Computed values

According to DFT-r2SCAN, Nb₁₁WB₁₂ [Pm, monoclinic] has a heat of formation of -0.82 eV per atom.
At the DFT-HSE06 level, stillwellite-type strontium borophosphate shows a calculated direct gap E_g^dir of 7.43 eV.
At the DFT-r2SCAN level, Ge₂Ir₄O₃ [P-1, triclinic] (remark: the magnetic order is undecided) shows a net magnetic moment μ of 0.00 μB/atom.
At the DFT-r2SCAN level, Ga₂Ge₂AsTe [P-3m1, trigonal] shows a heat of formation of -0.26 eV per atom.
At the DFT-r2SCAN level, LaMgIn [P-62m] shows a density of 5.36 g/cm³, an E_hull (compound itself excluded from the hull) of -48 meV atom⁻¹, an atomization energy per atom of 3.22 eV per atom and a total density of states (TDOS) at E_F of 0.14 per eV per atom.
At the r²SCAN+rVV10 level, Ti₆PdZn [Pm-3, cubic] shows a net magnetic moment μ of 0.00 μB/atom.
At the the learned potential PET-OMATPES, at its own relaxed structure and not DFT's level, Ba₁₂Sr₅CuU₆O₃₆ [P-1, triclinic] shows a MLFF-predicted E_form after MLFF relaxation of -3.274 eV per atom and a ΔE_MLIP vs. competing phases (all phases MLIP-relaxed) of 21 meV atom⁻¹.
Experimentally, ZrO2 (phase not stated) has a bulk modulus of 212 GPa. At the DFT-PBEsol level, anatase-type zirconium(IV) oxide shows a compression modulus of 182 GPa.